Calculated properties

At the r2SCAN meta-GGA level, the (331) facet of GaLi$_2$Zn in F$\bar{4}$3m, cubic shows a surface energy of 0.9 J/m2.
At the HSE06 hybrid DFT level, AsMg$_2$N$_3$ in Cmc2$_1$, orthorhombic shows a formation energy per atom of -0.5 eV per atom.
According to HSE06 hybrid DFT, InTaO2F2 in P4/mmm (remark: without LO-TO splitting) has a highest-frequency Γ mode without LO–TO splitting of 555 1/cm.
According to r2SCAN meta-GGA, CrGd$_2$N$_2$ in I4/mmm, tetragonal has a site magnetic moment (max.) of 6.91 μB, a magnetization of 0.00 T, a magnitude of the spin polarisation of the Fermi-level density of states of 0.00 % and an energy of the lowest non-ferromagnetic order relative to the ferromagnetic state of -139.6 meV per magnetic atom.
At the r2SCAN meta-GGA level, the (101) facet of Al$_3$GaS$_6$ in Pc, monoclinic shows a surface energy of 0.6 J/m2.
At the r²SCAN+rVV10 level, rock salt protactinium carbide shows a shear modulus of elasticity of 86 GPa and a Young's modulus E of 223 GPa.
At the GGA-PBEsol level, Ni2GaAl2 in P-3m1 shows an electrical resistivity of a square nanowire 8 nm wide at room temperature of 16.5 μΩ cm.
According to PBEsol+DMFT at 600 K with no U on the anions, paramagnetic, at long wavelengths, PrFeO4 in P21/c (double counting: following, bands: pbesol, kelvin: 600, wavelength: 633) has a long-wavelength index of refraction from dynamical mean-field theory of 3.40.
At the r2SCAN meta-GGA level, the (100) facet of B$_2$Ta$_2$W in P4/mbm, tetragonal shows a workfunction of 4.3 eV.
At the r2SCAN meta-GGA level, Al$_4$As$_7$Ga$_2$LiSn in R3m, rhombohedral shows a formation energy per atom of -0.5 eV per atom.
According to G0W0 from PBEsol, Po2Te in P-3m1 (start: PBEsol) has an electron lifetime at 2 eV (G0W0 on PBEsol) of 4.7 fs, an electron λ$_{inel}$ (2 eV, G₀W₀ on PBEsol) of 4.9 nm, an inelastic lifetime τ of 2 eV holes from PBEsol-based G0W0 of 5.8 fs, an inelastic mean free path λ$_h$ for holes at 2 eV from one-shot GW with a PBEsol starting point of 7.4 nm and an electron λ$_{inel}$ (5 eV, G₀W₀ on PBEsol) of 5.0 nm.
According to r²SCAN with the coupling to phonons, tetragonal neodymium zinc silicide NdZn2Si2 in I4/mmm has an electronic heat capacity coefficient γ$_{el}$ (r2SCAN functional) of 5.36 mJ/(mol K²).
At the r²SCAN+rVV10 level, MoS$_4$W in P$\bar{6}$m2, hexagonal (temperature: 300) shows a lattice thermal conductivity along the most conductive direction at room temperature (BTE, r2SCAN) of 144.68 W/m·K, an average lattice thermal conductivity κ$_L$ at room temperature without isotope scattering (Boltzmann transport equation, r2SCAN) of 123.93 W/m·K, a four-phonon contribution to the total scattering rate of heat-carrying phonons at room temperature (BTE, r2SCAN) of 3.1 %, a phonon mean free path at 50% cumulative lattice thermal conductivity at room temperature (BTE, r2SCAN) of 275.7 nm, a κ$_{lat}$ along the a axis at room temperature from the phonon Boltzmann equation in r2SCAN of 144.68 W/m·K and a κ$_{ph}$(300 K) parallel to b from the Peierls–Boltzmann equation at the r²SCAN level of 144.68 W/m·K.
At the HSEsol level, La$_2$NbO$_{12}$Ta$_2$Y in C2/c, monoclinic shows a static relative permittivity of 20.
At the r2SCAN meta-GGA level, BaLu$_2$O$_5$Zn in Pnma, orthorhombic shows a bulk elastic modulus of 146 GPa.
At the Boltzmann transport at a constant relaxation time (r²SCAN's bands fitted to HSE06's, with spin-orbit coupling) level, gold(III) oxide chloride in R$\bar{3}$, rhombohedral (temperature: 600, bands: hse06, doping: 21) shows a Seebeck coefficient at 600 K and a hole concentration of 10²¹ cm⁻³ in the constant relaxation time approximation of 269 uV/K, a hole transport effective mass at 600 K and a carrier density of 10²¹ cm⁻³ of 30.55 m₀, a N$_v$*K* (p = 10²¹ cm⁻³, T = 600 K) of 0.1, a maximum p-type power factor at 600 K (τ = 10 fs) of 6.7 μW/(cm K²), a best-axis power factor S²σ at optimal hole doping at 600 K for a relaxation time of 10 fs of 9.3 μW/(cm K²) and a p-type PF_best/PF_worst at 600 K and the optimal doping for the best axis of 1.7.
According to HSE06 hybrid DFT, ZrOS in P213 has a theoretical min. direct gap of 4.26 eV, a density ρ of 4.99 g/cm^3 and an energy relative to competing phases of -21 meV atom⁻¹. When it is measured, the density is 4.87 g/cm³ (cubic).
According to Boltzmann equation in r²SCAN+U, langbeinite-type Cs$_2$Mo$_3$Ni$_2$O$_{12}$ (temperature: 300) has a mean fractional phonon linewidth ⟨Γ/ω⟩ at room temperature from r²SCAN+U of 5.0 % and an off-diagonal share of the phonon thermal conductivity at room temperature (Hubbard-corrected r2SCAN) of 60 %.
According to r²SCAN+rVV10, La$_7$Po$_8$ in Fm$\bar{3}$m, cubic has a total magnetic moment per atom of 0.0 Bohr magnetons per atom.
At the r2SCAN meta-GGA level, Au$_2$Be in Pnnm, orthorhombic shows a total magnetic moment per atom of 0.0 Bohr magnetons per atom.
According to r²SCAN+rVV10, Nd2ScInO6 in P31m (remark: 4f moments left out) has a total magnetic moment per atom of 0.0 Bohr magnetons per atom.
According to GGA-PBEsol, Ag4Sn3 in R-3m has a density ρ of 9.16 g/cm^3, an energy relative to competing phases of 86 meV atom⁻¹ and a DOS at the Fermi level of 0.34 per eV per atom.
According to r²SCAN+rVV10, Br$_3$Cl$_3$INb$_3$Te in P$\bar{3}$m1, trigonal has an atomic volume of 27 Å³/atom.
At the r²SCANh level, Cu$_6$O$_4$Sr in Pban, orthorhombic shows a formation energy per atom of -1.0 eV per atom.
At the r2SCAN meta-GGA level, NNi$_3$Zn in Cmcm, orthorhombic shows a formation energy per atom of -0.1 eV per atom.
At the r2SCAN meta-GGA level, N$_3$S$_2$Y$_5$ in R$\bar{3}$m, rhombohedral shows a reflectance difference between polarizations at 555 nm of 0 points.
At the r²SCAN+rVV10 level, In$_2$SnTe$_3$ in I4/mmm, tetragonal shows a density ρ of 6.62 g/cm^3, an energy relative to competing phases of 44 meV atom⁻¹, an E$_{coh}$ of 3.03 eV per atom and a DOS at the Fermi level of 0.35 per eV per atom.
At the r²SCAN+U level, LaNiO$_4$ in P$\bar{1}$, triclinic (remark: without scattering by spins) shows a κ$_{ph}$,a (300 K, r2SCAN+U BTE) of 7.48 W/m·K, a b-axis κ$_L$ at room temperature from the phonon BTE with r2SCAN+U of 7.03 W/m·K, a r²SCAN+U Boltzmann transport lattice thermal conductivity κ$_{lat}$ along [001] at room temperature of 5.49 W/m·K, a lattice thermal conductivity along the most conductive direction at room temperature (BTE, r2SCAN+U) of 10.20 W/m·K and a κ$_l$,avg (300 K, isotopically pure, BTE, r²SCAN+U) of 7.22 W/m·K.
According to HSE06 hybrid DFT, Br$_2$Cl$_5$Cs in P$\bar{1}$, triclinic has a theoretical energy gap of 2.6 eV.
At the GGA-PBEsol level, La2TiO5 in P21/c shows a density ρ of 5.51 g/cm^3 and an energy relative to competing phases of 47 meV atom⁻¹. In the lab, La2TiO5 (Pnma) shows a density of 5500 kg/m³, or 5.5 g/cm³.
At the r2SCAN meta-GGA level, triiron nitride in C222$_1$, orthorhombic shows a total magnetic moment per atom of 0.0 Bohr magnetons per atom. Experimentally, Fe3N (ε, P6322) has a saturation moment per atom of 1.5 μB.
At the a photodiode's simulation (drift-diffusion from r²SCAN+rVV10 and HSE06, with an input set by hand) level, germanium(II) sulfide in R$\bar{3}$m, rhombohedral (wavelength: 670, thickness: 2500, diameter: 30, bias: 5, gap: HSE06, bands: semilocal, shift: 0.5) (remark: with an input set by hand) shows a photodiode f$_{3dB}$ of 4.45 GHz, a photodiode quantum efficiency (QE) at 670 nm of 100 %, a η × f$_{3dB}$ of 4.45 GHz and a saturation current density J$_{sat}$ of 553.5 A/cm².